First-principles data

HSE06 on r2SCAN+rVV10 geometries gives zb-AlN:In,La with In on 16.7% and La on 16.7% of cation sites (stress-free, one quasi-random Al32In8La8N48 cell) (remark: not checked against measurements; sensitive to the k-mesh or electronic state) an energy relative to the wurtzite phase of 34.2 meV per formula unit.

DFT (PBEsol) predicts that zinc blende AlN with Mg on 12.5% of the cation sites and Hf on 12.5% of the cation sites (stress-free, one quasi-random Al36Mg6Hf6N48 cell) (remark: not checked against measurements) has an energy relative to the wurtzite phase of 105.9 meV per formula unit.

r2SCAN meta-GGA gives layered hexagonal Zn0.67Mg0.33O, held flat, with Sn substituted on 4.17% of cation sites and 4.17% of cation sites left vacant for charge compensation (stress-free, one quasi-random Zn28Mg16Sn2O48 cell) (remark: not checked against measurements) an energy relative to the wurtzite phase of 16.8 meV per formula unit.

r2SCAN+rVV10 gives sphalerite-type ZnO with Ca occupying 41.7% of the cation sublattice (stress-free, one quasi-random Zn28Ca20O48 cell) (remark: not checked against measurements) an energy relative to the wurtzite phase of 51.0 meV per formula unit.